We ran DFT-r2SCAN on tetragonal LaAg$_{2}$O$_{4}$ (I4$_{1}$/a) (+1.5% biaxial strain parallel to (001)) and found that its calculated VBM–CBM gap is 0.00 eV. When CaPdSn6 (P4/mmm) is calculated with DFT-HSE06, the calculated VBM–CBM gap is 0.00 eV.